DFT results

When Ge7C (space group No. 25) is calculated with MS2, the density of states within about 0.2 eV of the Fermi energy is 0.052 states/eV per atom. When CoNi3Cu3 (space group No. 107) is calculated with N12, the density of states within about 0.2 eV of the Fermi energy is 1.120 states/eV per atom, the spin polarisation of the electronic states near the Fermi level is -66.59 % and the largest atomic spin magnetic moment is 1.507 μB. When manganese tetraboride (space group No. 71) ((001)-plane biaxial strain: +1%) is calculated with OFR2, the density of states within about 0.2 eV of the Fermi energy is 0.120 states/eV per atom, the spin polarisation of the electronic states near the Fermi level is -21.65 % and the largest atomic spin magnetic moment is 0.628 μB. We ran PBEsol on Co3Mn2Pd2Ni (space group No. 115) and found that its density of states within about 0.2 eV of the Fermi energy is 1.464 states/eV per atom, its largest atomic spin magnetic moment is 3.132 μB, its MAE per atom (> 0 for easy axis) is 0.055 meV/atom, its magnetocrystalline anisotropy constant K (K > 0 for an easy axis) is 0.734 MJ/m³ and its orbital moment of the most magnetic element is 0.016 μB.